| Crystal | Symmetry | Case | Method | Remark | Result |
|---|---|---|---|---|---|
| Ba2Ag2O3 | C2/m | - | DFT-r2SCAN | - | highest Γ-point phonon frequency of the simulation cell 597.9 1/cm |
| BeZn2STe2 | Imm2 | - | DFT-r2SCAN | - | highest Γ-point phonon frequency of the simulation cell 488.0 1/cm |
| SeAs2O6F2 | P-3 | - | HSE06+D3 | - | highest Γ-point phonon frequency of the simulation cell 905.0 1/cm |
| MgHfIrAl | F-43m | - | PET-OMAD-S (machine-learned potential) | - | highest Γ-point phonon frequency of the simulation cell 357.7 1/cm |
| CsRbK2Au2P2 | Pm | - | DFT-HSE06 | - | highest Γ-point phonon frequency of the simulation cell 306.2 1/cm; ΔH_mix relative to RbKAuP (P21/m) and CsKAuP (P21/m) 3.325 meV atom⁻¹ |
| H2AlCoO4 | Cm | - | r2SCAN+rVV10 | - | highest Γ-point phonon frequency of the simulation cell 3257 1/cm; ΔH_mix relative to HCoO2 (Cmc21) and HAlO2 (Cmc21) 0.664 meV atom⁻¹ |
| Zn7Se2S4Te | Cm | - | DFT-HSE06 | - | highest Γ-point phonon frequency of the simulation cell 324.5 1/cm; ΔH_mix relative to Zn7Se6Te (Imm2) and Zn7S6Te (Imm2) 5.337 meV atom⁻¹ |
| HfVI6 | C2/m | -0.75% biaxial strain in the (0001) plane | rVV10 | - | highest Γ-point phonon frequency of the simulation cell 204.1 1/cm; largest single-site spin moment (m_max) 2.494 Bohr magnetons; strain energy 0.460 meV atom⁻¹; mean in-plane normal stress in the tension-positive convention -0.272 GPa |
| CsPbCl3 | Cmcm | - | DFT (LDA) | doubtful: it relaxed to a cell whose proportions differ from the given one's by over 8% | highest Γ-point phonon frequency of the simulation cell 236.7 1/cm |
| K2SnPbF6 | Pm | - | DFT-r2SCAN | - | highest Γ-point phonon frequency of the simulation cell 501.4 1/cm |
| ordered Mo0.25W0.75Te2 | P-6m2 | - | rev-vdW-DF2 | - | highest Γ-point phonon frequency of the simulation cell 269.5 1/cm; ΔH_mix relative to MoTe2 (P-6m2) and WTe2 (P-6m2) -2.986 meV atom⁻¹ |
| CdScAsSe | R3m | - | DFT-PBEsol | doubtful: it relaxed to a cell whose proportions differ from the given one's by over 8% | highest Γ-point phonon frequency of the simulation cell 265.2 1/cm |
| CsKPdI3Cl | Pm | - | DFT-r2SCAN | - | highest Γ-point phonon frequency of the simulation cell 262.4 1/cm; ΔH_mix relative to CsKPdCl4 (Pmmm) and CsKPdI4 (Pmmm) 2.642 meV atom⁻¹ |
| Cs3Bi3SeS5 | Cm | - | DFT-r2SCAN | - | highest Γ-point phonon frequency of the simulation cell 241.3 1/cm; ΔH_mix relative to CsBiSe2 (R3m) and CsBiS2 (R3m) 1.715 meV atom⁻¹ |
| Rh3P3ICl5 | P31m | - | rVV10 | - | highest Γ-point phonon frequency of the simulation cell 557.9 1/cm; ΔH_mix relative to RhPCl2 (P3m1) and RhPI2 (P3m1) 4.752 meV atom⁻¹ |
| PbGeSnSSe2 | Amm2 | - | SevenNet-0 (machine-learned potential) | - | highest Γ-point phonon frequency of the simulation cell 229.0 1/cm |
| LaNi4Ge | Cmmm | - | PET-OMat-S (machine-learned potential) | - | highest Γ-point phonon frequency of the simulation cell 279.2 1/cm |
| LaBiAl2O6 | I4mm | - | r2SCAN+D3(BJ)-ATM | - | highest Γ-point phonon frequency of the simulation cell 788.1 1/cm |
| chalcopyrite MgSnP2 | - | - | DFT-PBEsol | - | highest Γ-point phonon frequency of the simulation cell 359.1 1/cm |
| ordered AlSb0.75As0.25 | Pm-3m | - | DFT-HSE06 | - | highest Γ-point phonon frequency of the simulation cell 236.4 1/cm |
| B4 magnesia | - | - | DFT-r2SCAN | - | highest Γ-point phonon frequency of the simulation cell 584.7 1/cm |
| HfZrTiSe6 | Cm | - | r2SCAN+D3(BJ) | - | highest Γ-point phonon frequency of the simulation cell 274.2 1/cm |
| BeHg2Se3 | Cmc21 | - | DFT-PBEsol | - | highest Γ-point phonon frequency of the simulation cell 482.6 1/cm; hole effective mass (harmonic mean over directions) 0.111 mₑ |
| Na2GeCl4 | Cmmm | - | DFT-HSE06 | - | highest Γ-point phonon frequency of the simulation cell 220.1 1/cm |
| Mg6TeS5 | Cm | - | HSE06+D3(BJ) | - | highest Γ-point phonon frequency of the simulation cell 416.2 1/cm |
| ZnGa3N4 | P-43m | - | PET-OMAD-S (machine-learned potential) | - | highest Γ-point phonon frequency of the simulation cell 656.9 1/cm; ΔH_mix relative to ZnN (F-43m) and GaN (F-43m) 15.14 meV atom⁻¹ |
| zinc-blende ZnSe | - | - | DFT-PBEsol | - | highest Γ-point phonon frequency of the simulation cell 215.3 1/cm |
| NaICl2 | C2/c | - | DFT-r2SCAN | - | highest Γ-point phonon frequency of the simulation cell 263.0 1/cm |
| BaCa2Ta2O8 | R3m | - | SevenNet-0 (machine-learned potential) | - | highest Γ-point phonon frequency of the simulation cell 936.5 1/cm |
| mercury(II) bromide (HgBr2) | Cmc21 | - | PET-MAD-S 1.6+D3(BJ) (machine-learned potential) | - | highest Γ-point phonon frequency of the simulation cell 237.6 1/cm |
| ZrPdAl | Imma | - | DFT-r2SCAN | - | highest Γ-point phonon frequency of the simulation cell 436.6 1/cm |
| ordered Si0.25Ge0.75SSe | P1 | - | DFT-r2SCAN | - | highest Γ-point phonon frequency of the simulation cell 512.0 1/cm; ΔH_mix relative to GeSSe (Cc) and SiSSe (Cc) -1.790 meV atom⁻¹ |